Computed values

Crystal & Case & Theory & Remark & log10 of the forward rate coefficient in s⁻¹ at 200 °C & log10 of the forward rate coefficient in s⁻¹ at 300 °C & log10 of the forward rate coefficient in s⁻¹ at 400 °C & lg(k$_{rev}$/s⁻¹) at 300 °C, site-normalised, unit coverages & log10 of the reactive sticking probability at 300 °C \\
\hline
reaction Ni(iPr-amd)2* → Ni(CH3CH(CH3)NC(CH2)NCH(CH3)CH3)(iPr-amd)* + H* on Si-terminated NiSi2(111) & iPr-amd: N,N'-diisopropylacetamidinate & harmonic transition-state theory on rev-vdW-DF2 & this method missed its lab check on barriers & -6.1 & -2.8 & -0.4 & -7.0 & 0.0 \\